HSE06 run on ZrSnTeS3, bismuth dopant on a sulfur site (site 1 of 3) in a sheet, 1/18 substitution (remark: doubtful: the step to a band edge, which was taken from another method's bands, may not hold here) finished: work function = 5.20 eV
r2SCAN run on face-centered cubic platinum(311), 5.9 Å thick finished: work function = 5.99 eV [expt.: Pt (fcc, Fm-3m): work function 5.65 eV (298 K)]